* Mo(110), with half a layer of O in threefold hollows (2×1), one impact of a neutral 25 eV Xe atom, incident along the normal, on a line that passes 0.97 Å from Mo 0.1 Å below the top and 1.70 Å from Mo at the top, slab at 0 K: RPBE molecular dynamics (remark: not checked against measurements; one trajectory, not a mean) N_broken, slab bonds still broken between remaining atoms after relaxing 1, number of bonds formed in the slab between the remaining atoms after relaxation 1